With HSE06 on r²SCAN geometries, we obtain for a Zn atom (neighbours O at 1.89, 1.89 and 1.94 Å; nearest metal Zn at 2.94 Å; 2.18 Å from the defect) at an O vacancy (charge +1; the missing O was bonded to 1 In, 1 Ga and 1 Zn; nearest metals Ga at 2.0 Å, Zn at 2.2 Å, In at 2.3 Å, In at 2.9 Å and Zn at 3.2 Å) in a-InGaZnO (In:Ga:Zn = 2:1:3) (remark: a learned potential made the glass; this form is never the stable one in HSE06) a s-orbital spin population in the atom's PAW sphere of 0.004 electrons, an α minus β p-electron population in the atom's PAW sphere of 0.011 electrons and a nd↑ − nd↓ in the atom's PAW sphere of 0.008 electrons. Calculations on the aqueous equilibrium [SiO2(OH)2]²⁻ + C4H6O5 ⇌ [Si(C4H3O5)(OH)3]²⁻ + H2O (ligand, in any protonation state: L-malate) with r²SCAN-D4/SMD//B3LYP-D4 with 12 explicit outer waters (remark: not checked against measurements, and ωB97M-V/SMD's mean absolute error on binding constants is 1.8 log units) yield a log Keq at 25 °C of 8.4.